According to r2SCAN, tolovkite (IrSbS) has a rms displacement along one axis at 298 K (Ir) of 0.053 Å, a rms displacement along one axis at 298 K (Sb) of 0.057 Å and a rms displacement along one axis at 298 K (S) of 0.062 Å.
According to r2SCAN+U, MgCrBO<sub>4</sub> (space group #62) has a rms displacement along one axis at 298 K (Mg) of 0.066 Å, a rms displacement along one axis at 298 K (Cr) of 0.054 Å, a rms displacement along one axis at 298 K (B) of 0.061 Å and a rms displacement along one axis at 298 K (O) of 0.062 Å.
According to r2SCAN, LiYb<sub>2</sub>Cl<sub>5</sub> (space group #15) has a rms displacement along one axis at 298 K (Li) of 0.170 Å, a rms displacement along one axis at 298 K (Yb) of 0.123 Å and a rms displacement along one axis at 298 K (Cl) of 0.123 Å.
At the r2SCAN+rVV10 level, Sr<sub>5</sub>OSe<sub>4</sub> (space group #79) shows a rms displacement along one axis at 298 K (Sr) of 0.106 Å, a rms displacement along one axis at 298 K (O) of 0.132 Å and a rms displacement along one axis at 298 K (Se) of 0.096 Å.
At the r2SCAN+rVV10 level, K<sub>2</sub>PdP<sub>2</sub> (space group #63) shows a rms displacement along one axis at 298 K (K) of 0.157 Å, a rms displacement along one axis at 298 K (Pd) of 0.120 Å and a rms displacement along one axis at 298 K (P) of 0.130 Å.
According to r2SCAN+rVV10, Ba<sub>2</sub>ZnS<sub>3</sub> (space group #62) has a rms displacement along one axis at 298 K (Ba) of 0.098 Å, a rms displacement along one axis at 298 K (Zn) of 0.103 Å and a rms displacement along one axis at 298 K (S) of 0.097 Å.
According to r2SCAN+U, CaTi<sub>4</sub>O<sub>8</sub> (space group #2) has a rms displacement along one axis at 298 K (Ca) of 0.096 Å, a rms displacement along one axis at 298 K (Ti) of 0.074 Å and a rms displacement along one axis at 298 K (O) of 0.080 Å.
At the r2SCAN level, Ca<sub>5</sub>Ta<sub>4</sub>O<sub>15</sub> (space group #165) shows a rms displacement along one axis at 298 K (Ca) of 0.088 Å, a rms displacement along one axis at 298 K (Ta) of 0.054 Å and a rms displacement along one axis at 298 K (O) of 0.084 Å.
According to r2SCAN+rVV10, PbSbF<sub>7</sub> (space group #2) has a rms displacement along one axis at 298 K (Pb) of 0.129 Å, a rms displacement along one axis at 298 K (Sb) of 0.097 Å and a rms displacement along one axis at 298 K (F) of 0.133 Å.
At the r2SCAN level, Ca<sub>3</sub>MoN<sub>3</sub> (space group #63) shows a rms displacement along one axis at 298 K (Ca) of 0.081 Å, a rms displacement along one axis at 298 K (Mo) of 0.065 Å and a rms displacement along one axis at 298 K (N) of 0.086 Å.
At the r2SCAN level, Ag2Cu2TiS4 (space group I-42m) shows a rms displacement along one axis at 298 K (Ag) of 0.166 Å, a rms displacement along one axis at 298 K (Cu) of 0.130 Å, a rms displacement along one axis at 298 K (Ti) of 0.084 Å and a rms displacement along one axis at 298 K (S) of 0.112 Å.
At the r2SCAN+rVV10 level, CdInSbTe (space group #160) shows a rms displacement along one axis at 298 K (Cd) of 0.154 Å, a rms displacement along one axis at 298 K (In) of 0.134 Å, a rms displacement along one axis at 298 K (Sb) of 0.124 Å and a rms displacement along one axis at 298 K (Te) of 0.131 Å.